First-principles data

Crystal  Space group  Case  Functional  Remark  Overall reaction energy per atom removed [eV]
CaF2(111)  -  reaction Ca* + 2 F* + Ga(NMe2)3(g) → Ca vacancy + CaF(NMe2)(g) + GaF(NMe2)2(g) at a top Ca atom (originally bonded to 7 F), 1.52 nm² cell  r2SCAN+rVV10  this method missed its lab check on which materials etch  7.47
bulk solid MgCl2  R-3m  etch reaction MgCl2(s) + CH3SH(g) → MgCl(SCH3)(g) + HCl(g)  HSE06-D3(BJ)//r2SCAN+rVV10  only r2SCAN+rVV10 has a lab check's verdict  3.64
clean (100) surface of MgO  -  reaction Mg* + 2 HCl(g) + NMe3(g) → Mg vacancy holding 2 H + MgCl2(NMe3)(g) at a top Mg atom (originally bonded to 5 O), 1.41 nm² cell  rev-vdW-DF2//r2SCAN+rVV10  not checked against measurements  -0.24
CuCl2(001)  -  reaction Cu* + 2 Cl* + PEt3(g) → Cu vacancy + CuCl2(PEt3)(g) at a top Cu atom (originally bonded to 4 Cl), 1.67 nm² cell  RPBE//r2SCAN+rVV10  not checked against measurements; a lower magnetic state may exist; its electronic state is in doubt  -0.16
fluorinated (111)-oriented slab of bixbyite In2O3 with 3.4 × 10¹⁴ fluorine atoms per cm²  -  reaction In* + 3 F* + 2 iPrOH(g) → In vacancy + InF(OiPr)2(g) + 2 HF(g) at a top In atom (originally bonded to 3 O and 3 F), 1.78 nm² cell  HSE06-D3(BJ)//r2SCAN+rVV10  r2SCAN+rVV10 missed its lab check on which materials etch  6.59
bulk solid CuCl  F-43m  etch reaction CuCl(s) + iPrOH(g) → Cu(OiPr)(g) + HCl(g)  ωB97M-V//r2SCAN+rVV10  only r2SCAN+rVV10 has a lab check's verdict  3.77
fluorinated bixbyite Y2O3(111), with 3.1 F per nm²  -  reaction Y* + 3 F* + H2(g) → Y vacancy + YHF2(g) + HF(g) at a top Y atom (originally bonded to 3 O and 3 F), 1.94 nm² cell  rev-vdW-DF2//r2SCAN+rVV10  r2SCAN+rVV10 missed its lab check on which materials etch  10.23
HfF4(-111)  -  reaction Hf* + 4 F* + 4 Zn(C2H5)2(g) → Hf vacancy + Hf(C2H5)4(g) + 4 ZnF(C2H5)(g) at a top Hf atom (originally bonded to 6 F), 1.78 nm² cell  rev-vdW-DF2//r2SCAN+rVV10  r2SCAN+rVV10 missed its lab check on which materials etch  7.17
six-coordinate site of α-AlF3(01-12)  -  reaction Al* + 3 F* + SiH4(g) → Al vacancy + AlHF2(g) + SiH3F(g) at a top Al atom (originally bonded to 6 F), 1.92 nm² cell  ωB97M-V//r2SCAN+rVV10  r2SCAN+rVV10 missed its lab check on which materials etch  5.93
bulk solid LaF3  P-3c1  etch reaction LaF3(s) + 2 Hacnac(g) → LaF(acnac)2(g) + 2 HF(g) (acnac = 4-iminopent-2-en-2-olate)  ωB97M-V//r2SCAN+rVV10  only r2SCAN+rVV10 has a lab check's verdict  4.73
bulk solid CuBr  F-43m  etch reaction CuBr(s) + 2 CO(g) → CuBr(CO)2(g)  HSE06-D3(BJ)//r2SCAN+rVV10  only r2SCAN+rVV10 has a lab check's verdict  0.47
bulk LiF  Fm-3m  etch reaction LiF(s) + 2 THF(g) → LiF(THF)2(g)  HSE06-D3(BJ)//r2SCAN+rVV10  only r2SCAN+rVV10 has a lab check's verdict  1.49
six-coordinated surface site of ScF3(100)  -  reaction Sc* + 3 F* + H(Me2amd)(g) → Sc vacancy + ScF2(Me2amd)(g) + HF(g) (Me2amd = N,N'-dimethylacetamidinate) at a top Sc atom (originally bonded to 6 F), 1.62 nm² cell  ωB97M-V//r2SCAN+rVV10  r2SCAN+rVV10 missed its lab check on which materials etch; includes a rearrangement of the surface; the vacancy's form may be peculiar to r2SCAN+rVV10  4.48
BaF2(111)  -  reaction Ba* + 2 F* + Ga(NMe2)3(g) → Ba vacancy + BaF(NMe2)(g) + GaF(NMe2)2(g) at a top Ba atom (originally bonded to 7 F), 1.48 nm² cell  HSE06-D3(BJ)//r2SCAN+rVV10  r2SCAN+rVV10 missed its lab check on which materials etch  6.82
bulk AgCl  Fm-3m  etch reaction AgCl(s) + THF(g) → AgCl(THF)(g)  ωB97M-V//r2SCAN+rVV10  only r2SCAN+rVV10 has a lab check's verdict  1.41
m-ZrO2(-111) fluorinated to 18.0 F per nm²  -  reaction Zr* + 4 F* + 2 pyridine(g) → Zr vacancy + ZrF4(py)2(g) (py = pyridine) at a top Zr atom (originally bonded to 6 F; already out on the surface, 6.4 Å from its lattice site), in a rebuilt form of the surface, 1.33 nm² cell  ωB97M-V//r2SCAN+rVV10  not checked against measurements; the surface has many rebuilt forms, and lower ones may exist; the surface is metastable, as it has a lower form  0.37
CdF2(111)  -  reaction Cd* + 2 F* + 2 SiH4(g) → Cd vacancy + CdH2(g) + 2 SiH3F(g) at a top Cd atom (originally bonded to 7 F), 1.50 nm² cell  ωB97M-V//r2SCAN+rVV10  r2SCAN+rVV10 missed its lab check on which materials etch  2.79
adatom on W(110)  -  reaction W* + 4 CO(g) → W(CO)4(g) at the added W atom (originally bonded to 4 W), 1.77 nm² cell  rev-vdW-DF2//r2SCAN+rVV10  not checked against measurements  -1.82
GaF3(01-12) with a single extra GaF3 formula unit  -  reaction Ga* + 3 F* + 2 HCOOH(g) → GaF(HCOO)2(g) + 2 HF(g) at the added Ga atom (originally bonded to 6 F), 2.01 nm² cell  ωB97M-V//r2SCAN+rVV10  r2SCAN+rVV10 missed its lab check on which materials etch  2.24
adatom on Fe(110)  -  reaction Fe* + Hhfac(g) → Fe(hfac)(g) + 0.5 H2(g) at the added Fe atom (originally bonded to 4 Fe), 1.44 nm² cell  RPBE//r2SCAN+rVV10  not checked against measurements; another spin state is close in energy  1.76
LaCl3(10-10)  -  reaction La* + 3 Cl* + CF3COOH(g) → La vacancy + LaCl2(CF3COO)(g) + HCl(g) at a top La atom (originally bonded to 8 Cl), 1.96 nm² cell  RPBE//r2SCAN+rVV10  r2SCAN+rVV10 missed its lab check on which materials etch  2.06
fluorinated rutile SnO2(110), with 9.3 F per nm²  -  reaction Sn* + 4 F* + 4 CH3SH(g) → Sn vacancy + Sn(SCH3)4(g) + 4 HF(g) at a top Sn atom (originally bonded to 5 O and 1 F), 1.29 nm² cell  RPBE//r2SCAN+rVV10  r2SCAN+rVV10 missed its lab check on which materials etch; sensitive to the slab's thickness  2.37
β-PbF2 (111) surface  -  reaction Pb* + 2 F* + H2(g) → Pb vacancy + PbHF(g) + HF(g) at a top Pb atom (originally bonded to 7 F), 1.35 nm² cell  HSE06-D3(BJ)//r2SCAN+rVV10  r2SCAN+rVV10 missed its lab check on which materials etch; may include a rearrangement of the surface; the vacancy's form may be peculiar to r2SCAN+rVV10  4.25
anatase TiO2(101) after fluorination to 10.3 F nm⁻²  -  reaction Ti* + 4 F* + 3 Ga(NMe2)3(g) → Ti vacancy + TiF(NMe2)3(g) + 3 GaF(NMe2)2(g) at a top Ti atom (originally bonded to 4 O and 2 F), 1.16 nm² cell  r2SCAN+rVV10  this method missed its lab check on which materials etch  4.26